{"compound": "2H-WSe2", "space_group": "P6_3/mmc, hexagonal", "system": "Ni dopant on a W site (Ni_W), atoms exchanged with reservoirs of the pure elements", "method": "rev-vdW-DF2 with HSE06 band edges", "remark": "not checked against measurements", "ΔHf (EF = E_VBM + Eg/2) [eV]": 3.31, "q minimizing the formation energy E_f(q) at EF = Eg/2 above the VBM [e]": -1}
{"compound": "zircon-type HfSiO4", "system": "Mo interstitial (Mo_i), atoms exchanged with reservoirs of the pure elements", "method": "r2SCAN with HSE06 band edges", "remark": "a lower state may be missing; not checked against measurements", "ΔHf (EF = E_VBM + Eg/2) [eV]": 5.99, "q minimizing the formation energy E_f(q) at EF = Eg/2 above the VBM [e]": 2}
{"compound": "hexagonal BN", "system": "La dopant on a B site (La_B), atoms exchanged with reservoirs of the pure elements", "method": "rev-vdW-DF2 with HSE06 band edges", "remark": "not converged with the cell's size; not checked against measurements", "ΔHf (EF = E_VBM + Eg/2) [eV]": 3.98, "q minimizing the formation energy E_f(q) at EF = Eg/2 above the VBM [e]": 0.00}
{"compound": "zincblende AlAs", "system": "Ar interstitial (Ar_i), atoms exchanged with reservoirs of the pure elements", "method": "DFT-HSE06", "remark": "a lower state may be missing; not checked against measurements", "ΔHf (EF = E_VBM + Eg/2) [eV]": 4.68, "q minimizing the formation energy E_f(q) at EF = Eg/2 above the VBM [e]": 0.00, "E_f(q = 0, EF = E_VBM) [eV]": 4.68}
{"compound": "α-quartz SiO2", "system": "Y dopant on a Si site (Y_Si), atoms exchanged with reservoirs of the pure elements", "method": "r2SCAN with HSE06 band edges", "remark": "not converged with the cell's size; not checked against measurements", "ΔHf (EF = E_VBM + Eg/2) [eV]": 0.88, "q minimizing the formation energy E_f(q) at EF = Eg/2 above the VBM [e]": -1}
{"compound": "GaAl7N8", "space_group": "Cm", "system": "As on Ga's site, an ordered alloy, with the pure elements as reservoirs", "method": "rev-vdW-DF2 with HSE06 band edges", "remark": "not checked against measurements", "ΔHf (EF = E_VBM + Eg/2) [eV]": 3.51, "q minimizing the formation energy E_f(q) at EF = Eg/2 above the VBM [e]": 2}
{"compound": "alpha-quartz GeO2", "space_group": "P3121", "system": "interstitial Ti, with the pure elements as reservoirs", "method": "DFT-HSE06", "remark": "a lower state may be missing; a hybrid suits this metal reservoir poorly; not checked against measurements", "ΔHf (EF = E_VBM + Eg/2) [eV]": -3.20, "q minimizing the formation energy E_f(q) at EF = Eg/2 above the VBM [e]": 2, "E_f(q = +4, EF = E_VBM) [eV]": -12.47, "E_f(q = +3, EF = E_VBM) [eV]": -11.10, "E_f(q = +2, EF = E_VBM) [eV]": -9.05, "E_f(q = +1, EF = E_VBM) [eV]": -5.56}
{"compound": "C40 MoSi2", "system": "As interstitial (As_i), atoms exchanged with reservoirs of the pure elements", "method": "DFT-HSE06", "remark": "an unsure finite-size correction; a lower state may be missing; not checked against measurements", "ΔHf (EF = E_VBM + Eg/2) [eV]": 9.06, "q minimizing the formation energy E_f(q) at EF = Eg/2 above the VBM [e]": -1, "E_f(q = -1, EF = E_VBM) [eV]": 9.33}
{"compound": "2H-MoSe2", "space_group": "P63/mmc", "system": "Re on Mo's site, with the pure elements as reservoirs", "method": "DFT-HSE06", "remark": "a hybrid suits this metal reservoir poorly; not checked against measurements", "ΔHf (EF = E_VBM + Eg/2) [eV]": 1.49, "q minimizing the formation energy E_f(q) at EF = Eg/2 above the VBM [e]": 1, "E_f(q = +1, EF = E_VBM) [eV]": 0.78, "E_f(q = 0, EF = E_VBM) [eV]": 1.73, "E_f(q = -1, EF = E_VBM) [eV]": 3.09}
{"compound": "α-As2Te3", "space_group": "C2/m, monoclinic", "system": "Na dopant on an As site (Na_As), 4i lattice site bonded to 3 Te, mean bond length 2.66 Å, formation energies referenced to the elements in their standard phases", "method": "DFT-HSE06", "remark": "a lower state may be missing; not checked against measurements", "ΔHf (EF = E_VBM + Eg/2) [eV]": -1.10, "q minimizing the formation energy E_f(q) at EF = Eg/2 above the VBM [e]": -2, "E_f(q = 0, EF = E_VBM) [eV]": -0.76, "E_f(q = -2, EF = E_VBM) [eV]": -0.35}
{"compound": "zinc-blende GeSi", "space_group": "F-43m", "system": "La on Si's site, with the pure elements as reservoirs", "method": "rev-vdW-DF2 with HSE06 band edges", "remark": "not converged with the cell's size; not checked against measurements", "ΔHf (EF = E_VBM + Eg/2) [eV]": 1.67, "q minimizing the formation energy E_f(q) at EF = Eg/2 above the VBM [e]": -1}
{"compound": "MgO", "space_group": "Fm-3m, cubic", "system": "Ag interstitial (Ag_i), atoms exchanged with reservoirs of the pure elements", "method": "DFT-HSE06", "remark": "a lower state may be missing; not checked against measurements", "ΔHf (EF = E_VBM + Eg/2) [eV]": 9.91, "q minimizing the formation energy E_f(q) at EF = Eg/2 above the VBM [e]": 1, "E_f(q = +3, EF = E_VBM) [eV]": 5.58, "E_f(q = +2, EF = E_VBM) [eV]": 5.79, "E_f(q = +1, EF = E_VBM) [eV]": 6.64, "E_f(q = 0, EF = E_VBM) [eV]": 12.29}